Formula  Case  Functional  Remark  Result
amorphous SiO2 film surface with an areal OH density of 4.1/nm²  reaction O-H* + RuCpEt(CO)2 → O-Ru(C5H5)(CO)2* + C2H6 (RuCpEt(CO)2 = dicarbonyl(cyclopentadienyl)(ethyl)ruthenium) at a full inhibitor layer of (dimethylamino)trimethylsilane (bound by SiMe3(NMe2) + H* → SiC3H9* + C2H7N; 2.8 per nm²), less one molecule per cell,, 1.45 nm² cell  ωB97M-V//r²SCAN+rVV10  not checked against measurements; one patch of a glass that a learned potential made; the slab has a lower form  E(adsorbed products) − E(separated reactants) -0.39 eV; reaction energy including product desorption, relative to the separated reactants -0.49 eV
an O vacancy near the interface of amorphous HfO2 on amorphous SiO2  2.7 Å into the amorphous HfO2 from interface 1, total charge 0, reaction: the O vacancy + H2 → 2 H on its cations  HISS + transition-state theory with a kT/h prefactor  one path at one site in one model; an end point may not be fully relaxed; more than one step, with one saddle converged; not checked against measurements  log10 kf (kf in s⁻¹, ZPE-corrected) at 125 °C 10.8; log10 kf (kf in s⁻¹, ZPE-corrected) at 400 °C 11.9
Si0.5Ge0.5(100)-(2×1):H surface with one H bonded to each dimer atom  recoil ejection of GeH from the surface, kick along the outward normal to the group GeH as a whole, which has 1 Ge-Ge and 2 Ge-Si bonds to the surface and whose Ge lies 1.46 Å below the highest atom, 1.22 nm² cell at 0 K  RPBE on r²SCAN geometries  not checked against measurements  neutral GeH removal energy at frozen geometry 5.41 eV
Σ57 (227)[1-10] symmetric tilt grain boundary in fcc Ir  -  PBEsol+SOC + Landauer transport  the same calculation in r2SCAN missed its lab check; may include another fault beside the boundary  ASR (area-specific resistance) 0.487 fΩ m²; ⟨R⟩, average electron reflection probability 48.6 %; Landauer conductance divided by cross-sectional area 0.9984 ×10¹⁵ S/m²